Calculations on a (100)-oriented surface of t-ZrO2 (film thickness 3.6 Å) with PBEsol yield an ionisation energy of 6.2 eV.

Calculations on a two-dimensional crystal of ordered Sb2Se1.5Te1.5 (Pm) (1 layer thick) with PBE+D3(BJ) yield an ionisation energy of 4.6 eV.

Calculations on a sheet of SnSSe (C2/m) (3 layers) with r²SCAN+D3(BJ) yield an ionisation energy of 6.5 eV.

With PBE0@PBE, we obtain for a two-dimensional crystal of PtPdSe2TeS (remark: doubtful) an ionisation energy of 6.3 eV.

Calculations on a (11-20)-oriented surface of wurtzite BN (film thickness 7.7 Å) with PBE yield an ionisation energy of 6.6 eV.

Calculations on a (001) thin film of Ba2SnO4 (~13 Å thick, outermost Ba replaced by Pb) with TPSS yield an ionisation energy of 5.1 eV.

With HSE06@PBE, we obtain for a two-dimensional crystal of WMoS2Se2 (Cm) (2 layers thick) (remark: doubtful) an ionisation energy of 5.3 eV.

With r2SCAN, we obtain for a (001)-oriented surface of rock salt PbTe (film thickness 9.6 Å) an ionisation energy of 4.6 eV. In the lab, PbTe (Fm-3m) shows an ionisation energy of 5 eV (sum of gap and electron affinity).

Calculations on a two-dimensional crystal of GeSb2Se2Te2 (R3m) (1 layer thick) with HSE06 (remark: doubtful) yield an ionisation energy of 5.3 eV.

Calculations on a two-dimensional crystal of Bi3SbTe6 (Pm) (3 layers thick) with LDA (remark: doubtful) yield an ionisation energy of 5.1 eV.

Calculations on a (110)-oriented surface of ordered SnS1.5Se0.5 (Imm2) (film thickness 15.7 Å) with PBE+D3(BJ) yield an ionisation energy of 5.8 eV.

Calculations on a (010)-oriented surface of MgCdZnO3 (Cm) (film thickness 5.0 Å) with r²SCAN+D3(BJ) yield an ionisation energy of 5.7 eV.

Calculations on a two-dimensional crystal of Janus PtSSe (P3m1) (2 layers thick) with rev-vdW-DF2 (remark: doubtful) yield an ionisation energy of 6.1 eV.

Calculations on the (001) surface of Mg3Zn2O5 (Immm) (15.0 Å film) with r2SCAN yield an ionisation energy of 4.4 eV.

With SCAN, we obtain for a (10-10)-oriented surface of Mg6S3Te2Se (P31m) (film thickness 19.2 Å) an ionisation energy of 6.2 eV.

Calculations on the (10-10) surface of CsCaBr3 (P63/mmc) (13.4 Å film) with PBE0@PBE yield an ionisation energy of 7.3 eV.

Calculations on a (100)-oriented surface of Ga2AlSb3 (Imm2) (film thickness 4.3 Å) with r2SCAN yield an ionisation energy of 5.1 eV.

Calculations on a (010)-oriented surface of CaZrS3 (Pnma) (film thickness 3.7 Å) with HSE06@PBE yield an ionisation energy of 6.9 eV.

Calculations on a (11-20)-oriented surface of La2ScAlO6 (R-3) (film thickness 8.3 Å) with PBEsol yield an ionisation energy of 5.9 eV.

With PBEsol+D3(BJ), we obtain for a two-dimensional crystal of ordered In0.5Ga0.5Se (R3m) (3 layers thick) (remark: doubtful) an ionisation energy of 5.1 eV.

With PBEsol, we obtain for the (010) surface of Mg2Be4P3N (Cm) (5.3 Å film) an ionisation energy of 4.9 eV.

With PBE+D3(BJ), we obtain for a two-dimensional crystal of 2H-SnS2 (4 layers thick) an ionisation energy of 6.6 eV. Experimentally, SnS2 (P-3m1) has an ionisation energy of 6.44 eV (single crystal, 300 K, slight surface contamination, possible band bending, XPS).

Calculations on a (010)-oriented surface of In2GaP3 (Imm2) (film thickness 6.1 Å) with PBEsol yield an ionisation energy of 5.0 eV.

With PBE, we obtain for a (110)-oriented surface of cubic AlSb (film thickness 6.6 Å) an ionisation energy of 4.9 eV. When it is measured, the ionisation energy is 5.15 eV (single crystal, (110) face, photoelectric threshold).